1. TaGe2 (tantalum digermanide) (#70), (001) face, 11.1 Å thick: PBEsol near-Fermi-level density of states (DOS, window half-width ≈ 0.2 eV) 0.637 states/eV per atom
2. (110)-oriented B2 NiMn surface (#221), 4.1 Å thick: vdW-DF2 near-Fermi-level density of states (DOS, window half-width ≈ 0.2 eV) 0.600 states/eV per atom, spin polarization around the Fermi energy -22.06 %, largest local magnetic moment (spin contribution) 3.806 μB
3. (001)-oriented Mo2Re surface (#69), 13.2 Å thick: PBE near-Fermi-level density of states (DOS, window half-width ≈ 0.2 eV) 1.078 states/eV per atom
4. (001)-oriented rock-salt zirconium nitride surface, 20.4 Å thick: PBEsol near-Fermi-level density of states (DOS, window half-width ≈ 0.2 eV) 0.345 states/eV per atom
5. TiCu (P-6m2), (11-20) surface, 4.1 Å film: PBE near-Fermi-level density of states (DOS, window half-width ≈ 0.2 eV) 1.347 states/eV per atom
6. MoCo, thin film exposing the (101) face, t_film ≈ 8 Å, surface ∥ parent {111}_cubic, outermost Co → Rh: LDA (VWN) near-Fermi-level density of states (DOS, window half-width ≈ 0.2 eV) 1.100 states/eV per atom
7. BaSi2 (P6/mmm): PW91 near-Fermi-level density of states (DOS, window half-width ≈ 0.2 eV) 0.582 states/eV per atom
8. RhCo, (001) film, about 8 Å thick ({10-11} on the underlying hexagonal axes), with Pt for the outermost Co: LDA near-Fermi-level density of states (DOS, window half-width ≈ 0.2 eV) 1.438 states/eV per atom, spin polarization around the Fermi energy 0.07 %, largest local magnetic moment (spin contribution) 1.709 μB
9. (110)-oriented fluorite-type nickel disilicide surface, 3.8 Å thick: PBEsol near-Fermi-level density of states (DOS, window half-width ≈ 0.2 eV) 0.326 states/eV per atom
10. TaSnSe4 (#12), 2D slab, layer count 2: PBE+D3(BJ) near-Fermi-level density of states (DOS, window half-width ≈ 0.2 eV) 0.285 states/eV per atom
11. TiS (titanium monosulfide) (#187), (11-20) face, 9.6 Å thick: PBE near-Fermi-level density of states (DOS, window half-width ≈ 0.2 eV) 0.879 states/eV per atom
12. (001)-oriented WGeSi surface (#12), 18.1 Å thick: PBEsol near-Fermi-level density of states (DOS, window half-width ≈ 0.2 eV) 0.363 states/eV per atom
13. TaSnSe2S2 (#6), 2D slab, layer count 2: PBE+D3(BJ) near-Fermi-level density of states (DOS, window half-width ≈ 0.2 eV) 0.380 states/eV per atom
14. CuZnS2 (#156): PBE near-Fermi-level density of states (DOS, window half-width ≈ 0.2 eV) 0.517 states/eV per atom, polycrystalline shear modulus in the Voigt-Reuss-Hill approximation 25.82 GPa, Young's modulus (Voigt–Reuss–Hill average) 69.49 GPa, C11 114.6 GPa, C12 62.09 GPa, C13 47.80 GPa
15. AuIn (P4/mmm): WC near-Fermi-level density of states (DOS, window half-width ≈ 0.2 eV) 0.278 states/eV per atom, avg. Fermi velocity v_F 12.40 10⁵ m/s
16. (110)-oriented B2 ruthenium aluminide surface (#221), 12.7 Å thick: PBE near-Fermi-level density of states (DOS, window half-width ≈ 0.2 eV) 0.949 states/eV per atom
17. Co2Pd (#164): LDA near-Fermi-level density of states (DOS, window half-width ≈ 0.2 eV) 0.830 states/eV per atom, avg. Fermi velocity v_F 3.921 10⁵ m/s, spin polarization around the Fermi energy -58.64 %, largest local magnetic moment (spin contribution) 1.780 μB
18. Ta (tantalum) (#229), (110) face, 16.4 Å thick: PW91 near-Fermi-level density of states (DOS, window half-width ≈ 0.2 eV) 1.322 states/eV per atom
19. TiO (titanium monoxide), thin film exposing the (11-20) face, roughly 8 angstroms thick: PBEsol near-Fermi-level density of states (DOS, window half-width ≈ 0.2 eV) 0.757 states/eV per atom
20. (11-20)-oriented HfWC surface (#156), 4.7 Å thick: PBE near-Fermi-level density of states (DOS, window half-width ≈ 0.2 eV) 0.582 states/eV per atom
21. Rh (Fm-3m), (110) surface, 5.3 Å film: PBEsol near-Fermi-level density of states (DOS, window half-width ≈ 0.2 eV) 2.315 states/eV per atom
22. Mo (Im-3m): r2SCAN near-Fermi-level density of states (DOS, window half-width ≈ 0.2 eV) 0.570 states/eV per atom, avg. Fermi velocity v_F 8.379 10⁵ m/s
23. hexagonal close-packed silver: WC near-Fermi-level density of states (DOS, window half-width ≈ 0.2 eV) 0.288 states/eV per atom, avg. Fermi velocity v_F 13.03 10⁵ m/s
24. Pt2GeSi, (100) film, about 10 Å thick ({110} on the underlying tetragonal axes), with Pb for the outermost Ge: r²SCAN+rVV10 near-Fermi-level density of states (DOS, window half-width ≈ 0.2 eV) 0.256 states/eV per atom